Calculated properties

Rh2CoRu5Ni4 [Cm] by SevenNet-0 (machine-learned potential) => transverse speed of sound in a polycrystal 2.106 km/s, elastic Debye temperature 303.4 K
FeCoAl2(110) slab [#225], 4.0 Å thick by HISS (remark: doubtful) => work function 4.54 eV
Ta2MoAlN2 [#129], neutral C_i defect, 48-atom supercell, referenced to the pure elements by MS1 (remark: doubtful: it includes the strain energy of another functional's geometry) => defect formation energy 1.74 eV
MgTi4S8 [#166], P_S defect (3-fold site), on 1 of 32 sublattice sites by HSE06 => density of states within about 0.4 eV of the Fermi level 0.317 states/eV per atom
Ba5In2Sn [#69], Sb_Sn defect, on 1 of 4 sublattice sites by r2SCAN => density of states within about 0.4 eV of the Fermi level 0.948 states/eV per atom
Mg3Au4Sn [#229], Sb_Sn defect, on 1 of 4 sublattice sites by vdW-DF (remark: doubtful: it includes the strain energy of another functional's geometry) => substitution energy 0.36 eV
Ta6Mo, (10-11) surface slab, ≈8-Å-thick layer, film plane {653} in the underlying cubic frame, outermost Ta exchanged for Nb by r2SCAN => work function 3.83 eV
Y2LuScO6(001) slab [#14], 8.6 Å thick by r2SCAN+D3(BJ)-ATM => electron affinity 2.31 eV
low-pressure Mg3BN3, Pt_Mg defect (3-fold site), on 1 of 24 sublattice sites by PBEsol => substitution energy 3.78 eV
PtS2Cl2 [#12], 2D sheet, number of layers: 4 by rVV10 => cleavage energy 0.37 J/m2
Ag4Sn [#87] by PBEsol => lattice constant a 6.526 Å, lattice constant c 4.180 Å, density 10.26 g/cm³, mean distance to the nearest neighbour 2.877 Å, mean distance from Ag to its 12 nearest neighbours 2.929 Å; vs measured: Ag4Sn (Mg type (hP2), P63/mmc): density 10 g/cm³
MnBiSe2Br, (001) surface slab, ≈13 Å thick, Bi → As substitution at the outermost Bi sites by r2SCAN => work function 5.15 eV
SrPdAs [Cmcm] by SevenNet-0 (machine-learned potential) => shear modulus (Hill average) 20.98 GPa, Young's modulus (Hill average) 56.48 GPa, elastic constant C11 108.9 GPa, elastic constant C12 67.73 GPa, elastic constant C13 37.00 GPa, elastic constant C33 74.01 GPa
Co4Ni5 [#139] by PBEsol => elastic constant C13 190.9 GPa, elastic constant C33 324.7 GPa, elastic constant C44 171.3 GPa, largest spin moment on one atom 1.672 μB, Poisson's ratio (Hill average) 0.285, longitudinal speed of sound in a polycrystal 6.481 km/s
Y3AsS2(100) slab [#71], 7.9 Å thick by r2SCAN+rVV10 => density of states within about 0.2 eV of the Fermi level 0.466 states/eV per atom
Ca2LaTaO6 [R-3], Mo substituting for Ta, 1 in 7 by optB88-vdW => net spin moment of the cell 1 μB, largest spin moment on one atom 0.655 μB
CsBr3 [Pnma], (010) surface, 13.1 Å film by HISS => calculated smallest direct gap 4.027 eV
Li2TeI6, Sb_Te defect in a sheet, on 1 of 7 sublattice sites by MACE-MPA-0+D3(BJ) (machine-learned potential) => substitution energy -0.68 eV
Ba4PtAg2(110) slab [#12], 4.5 Å thick by r2SCAN+D3(BJ)-ATM => surface energy 0.61 J/m2
Pb5S4Se [#87] by r2SCAN => lattice constant a 9.504 Å, lattice constant c 6.036 Å
ZrIr2Cu [#123], Au_Ir defect, x_Au = 25% by PBEsol => density of states within about 0.4 eV of the Fermi level 0.294 states/eV per atom
Zr2WMoS8 [Pmm2], Se substituting for S (next to 2 Mo and 1 Zr), 1 in 16 by r2SCAN+D3(BJ) => substitution energy 0.32 eV
Zr3NbC4 [Cmmm], Mn substituting for Zr (site 1 of 2), 1 in 12 by PBEsol => substitution energy 4.16 eV
Cd3ZnSe2Te2 [#25], neutral Zn_Cd defect (site 3 of 3), 32-atom supercell, referenced to the pure elements by PBEsol => defect formation energy -0.04 eV